Calculated properties

YLuO3 (space group P3m1), -3% biaxial strain parallel to (0001) | SCAN | conduction-band effective mass: 0.59 mₑ
NaAgBr2 (space group P3m1) | vdW-DF2 | conduction-band effective mass: 0.30 mₑ
Y2Cl3 (space group C2/m), +2.4% biaxial strain parallel to (001) | DFT (PBE) (remark: doubtful) | conduction-band effective mass: 2.34 mₑ
CdZnTe2 (space group R3m), -2% biaxial strain in the (0001) plane | PBE+rVV10L | conduction-band effective mass: 0.06 mₑ
MgGeO3 (space group R32), -2.4% biaxial strain in the (0001) plane | DFT (PBEsol) | conduction-band effective mass: 0.32 mₑ
ordered AlP0.25As0.75 (space group Pmm2), +1% biaxial strain parallel to (001) | PBEsol+D3(BJ) (remark: doubtful) | conduction-band effective mass: 0.32 mₑ
In5GaSe6, sheet, +0.75% biaxial strain in its plane | DFT (PBEsol) | conduction-band effective mass: 0.17 mₑ
Zn3SeTe2 (space group I-4m2), uniaxial [001] strain of +2.4%, laterally clamped | DFT (LDA) | conduction-band effective mass: 0.07 mₑ
Y3Sc2InN6 (space group Pm), +5.4% shear strain between [100] and [010] | DFT (PBEsol) | conduction-band effective mass: 0.25 mₑ
Sr2AlNbO6 (space group P4/mmm), -3% (100) biaxial strain, out-of-plane dimension fixed | rSCAN (remark: doubtful) | conduction-band effective mass: 0.41 mₑ
CuAlCl4 (space group P2/m) | PBE+D3(BJ) | conduction-band effective mass: 0.47 mₑ
AgReO4 (space group I41/a) | DFT (PBE) | conduction-band effective mass: 1.04 mₑ
ZrMoO5 (space group Pm), +1% biaxial strain in the (010) plane | DFT (PBEsol) (remark: doubtful) | conduction-band effective mass: 0.80 mₑ
Mg2GeSiO6 (space group R3) | DFT (PBE) | conduction-band effective mass: 0.41 mₑ
ScBi2SbTe6 (space group R3m), -1.2% biaxial strain in the (0001) plane | DFT (LDA) | conduction-band effective mass: 0.72 mₑ
half-Heusler ScNiSb (space group F-43m) | DFT (PBE) (remark: doubtful: the gap is so narrow that the bands may be inverted) | conduction-band effective mass: 0.82 mₑ